Simulation summary

crystal & symmetry & functional & result \\
\hline
sodium stannate trihydrate (Na₂Sn(OH)₆) & R-3 & r2SCAN+rVV10 & zz component of the O electric-field-gradient tensor in its principal axis system 11.9 ×10²¹ V/m²; O-site field-gradient asymmetry parameter 0.79; absolute value of the nuclear quadrupole coupling constant of oxygen 7.37 MHz; maximum oxygen nuclear quadrupole resonance (NQR) frequency 2.02 MHz; zz component of the H electric-field-gradient tensor in its principal axis system 4.26 ×10²¹ V/m²; H-site field-gradient asymmetry parameter 0.07 \\
TiSrAsO & P6₃mc & r2SCAN & zz component of the Sr electric-field-gradient tensor in its principal axis system 2.86 ×10²¹ V/m²; Sr-site field-gradient asymmetry parameter 0.02; absolute value of the nuclear quadrupole coupling constant of strontium 21.1 MHz; maximum strontium nuclear quadrupole resonance (NQR) frequency 3.51 MHz; zz component of the Ti electric-field-gradient tensor in its principal axis system -2.93 ×10²¹ V/m²; Ti-site field-gradient asymmetry parameter 0.24 \\
UPd₂Rb₂S₄ & C2/m & r2SCAN & zz component of the Rb electric-field-gradient tensor in its principal axis system -4.92 ×10²¹ V/m²; Rb-site field-gradient asymmetry parameter 0.06; absolute value of the nuclear quadrupole coupling constant of rubidium 15.9 MHz; maximum rubidium nuclear quadrupole resonance (NQR) frequency 7.95 MHz \\
InLa₂Ge₂ & P4/mbm & r2SCAN & zz component of the La electric-field-gradient tensor in its principal axis system 9.53 ×10²¹ V/m²; La-site field-gradient asymmetry parameter 0.35; absolute value of the nuclear quadrupole coupling constant of lanthanum 47.4 MHz; maximum lanthanum nuclear quadrupole resonance (NQR) frequency 10.0 MHz; zz component of the In electric-field-gradient tensor in its principal axis system -9.55 ×10²¹ V/m²; In-site field-gradient asymmetry parameter 0.00 \\